First-principles data

interstitial H near the interface of pseudomorphic Al0.5Ga0.5N on GaN(0001) (6.3 Å into the Al0.5Ga0.5N from interface 1, the Ga face, (0001), of GaN against Al0.5Ga0.5N, bonded to 1 Ga + 1 N at charge +1, bonded to 2 Al + 1 Ga at charge -1, Fermi level at the VBM of GaN, against H2 molecules) was studied in HISS (remark: one site in one model; not checked against measurements), where its formation energy (charge +1) equals -1.18 eV.
Within RPBE, GB diffusion of S in fcc Rh, Σ9 (221)[11̄0] symmetric tilt boundary (remark: the same calculation in r2SCAN missed its lab check) is found to have a segregation energy from its most stable site in bulk Rh (negative if bound) of -1.48 eV.
The recoil ejection of F from the surface of fluorinated bixbyite In2O3(111), with 10.1 F per nm² (kick along the outward normal to the F atom, which has 2 F-In bonds to the surface and lies 0.39 Å below the highest atom, 1.78 nm² cell at 0 K) was studied in HSE06 on r2SCAN geometries (remark: not checked against measurements), where its frozen-atom removal energy (to take neutral F far away with every atom frozen) equals 5.15 eV.
Within HSE06 (partly with r2SCAN force constants) + T-matrix and Boltzmann transport, C incorporated on the O sublattice in monoclinic zirconium oxide (orientation average for 1×10²⁰ defects per cm³ of charge -2 on 3-coordinated O sites, excluding phonon scattering by free carriers) (remark: the same calculation in r2SCAN missed its lab check on dopants that give free carriers; the host's anharmonic force constants fit less well than usual) is found to have a lattice thermal conductivity at 300 K (with only the defect's mass change) of 10.6 W/(m K).
P on Si's site next to a vacancy of Si in HfSiO4 in I41/amd (charge -3, C1 symmetry, local vibrational mode: the only one) was studied in r²SCAN (remark: the structure may be metastable in r2SCAN; may lie within the host's longitudinal optical band), where its share of the mode's kinetic energy (on the defect's P) equals 0.32, its share of the mode's kinetic energy (on an O 1.53 Å from the defect's P, the higher in share of 2 such) equals 0.16, its share of the mode's kinetic energy (on an O 1.53 Å from the defect's P, the lower in share of 2 such) equals 0.12, its share of the mode's kinetic energy (on an O 1.54 Å from the defect's P, the higher in share of 2 such) equals 0.11, its share of the mode's kinetic energy (on an O 1.54 Å from the defect's P, the lower in share of 2 such) equals 0.09 and its angle of the motion from the c axis (for the defect's P) equals 6 degrees.
An O atom (bonded to 2 Ga and 2 Zn; 2.21 Å from the defect) at an O vacancy with two H 3.4 and 5.8 Å away (charge +2; as one H on metal and a hydroxyl; the missing O was bonded to 2 Ga and 1 Zn; the metals nearest to the vacant site are Ga at 1.7 Å, Ga at 2.0 Å, Zn at 2.2 Å, Ga at 3.3 Å and Zn at 3.4 Å) in amorphous Ga-Zn mixed oxide with a molar Ga-to-Zn ratio of 2:1 was studied in r²SCAN (remark: not checked against measurements; a learned potential made the glass; includes a lasting rearrangement of the glass; without the cell's charged background, about 0.2 eV higher per unit of positive charge; with the core hole its sign may differ), where its initial-state O 1s binding-energy shift (relative to its element's mean in the defect-free film) equals 1.03 eV and its initial-state O 1s binding-energy shift (relative to the same atom without the defect) equals 0.70 eV.
Within PBE0-D4//rev-vdW-DF2, the sublimation Al2(C11H21N3Si2)2(Me)2(s) → Al2(C11H21N3Si2)2(Me)2(g) (C11H21N3Si2 has SMILES C[Si](C)(C)N=c1cccc([N-][Si](C)(C)C)[n-]1) (molecular solid crystallizing in P21/c, primitive cell containing 4 formula units) (remark: the same calculation in rev-vdW-DF2 missed its lab check on differences between like compounds) is found to have a static sublimation energy (no vibrations) of 140.7 kJ/mol, a sublimation enthalpy at 298 K (estimated as the static energy minus 2RT) of 135.7 kJ/mol and a D4 dispersion part of the static sublimation energy of 173.2 kJ/mol.
the second transition state in the aqueous cleavage of the Si-H bond of Si(OH)3-H by F⁻ with NH4⁺ (3 further explicit waters, etchant at 1 mol/L, its parts already together, associative path; at this point: Si-H breaks and H transfer) was studied in B3LYP-D4/C-PCM, where its Si-H distance (bond to the leaving group) equals 1.904 Å and its magnitude of the imaginary frequency equals 633 cm-1.
A primary knock-on antimony atom in antimony tritelluride (tetradymite, 140-atom cell, T = 0 K, lattice relaxed with r2SCAN+rVV10, knock-on atom with 6 Te neighbours, direction about 3° from pointing straight at one of them, 3° from pointing straight at a bonded neighbour, 54° to the c axis, 0.1 Å miss distance from the Te atom 3.0 Å ahead, one MD trajectory, recoil energy 14.3 eV) was studied in HSE06 on r2SCAN geometries (remark: not checked against measurements), where its potential energy over the perfect crystal's (at the trajectory's highest frame) equals 9.59 eV.
Within ωB97M-V with measured sublimation enthalpies, solid tungsten formation via WBr₅(g) + 5/4 CH₃OH(g) → W(s) + 5/4 CO(g) + 5 HBr(g) (remark: this method missed its lab check) is found to have a reaction enthalpy at 298 K of 1.09 eV.
The Co solute atom at the (111) surface of copper in Fm3̄m (unreconstructed stepped (332) slab, type-B close-packed step edge with a triangular microfacet, terraces 11.7 Å across, terrace-adsorbed Co in the fcc hollow position, 7.6 Å of step per adatom) was studied in GGA-PBEsol (remark: not checked against measurements; on a coarse k-mesh), where its energy above its best site as an adatom on the terrace equals 0.01 eV.
A C atom (bonded to H and 2 C; C-C 1.38 to 1.45 Å) of intact adsorbed Pt(MeCp)Me3 on a-InGaZnO₄ (6.9 OH/nm²) (adsorption density 0.86 nm⁻²) was studied in PBEsol ΔSCF on r2SCAN+rVV10 geometries (remark: its lab check passed, but had no case like this; one small patch, and a learned potential made the glass; the surface is metastable, as it has a lower form; partly dissociated, with a bond stretched by over 18%; a bond of the surface opens), where its core-level C 1s binding energy (from the vacuum level of the adsorbate-free surface, calibrated to one measured line) equals 288.70 eV.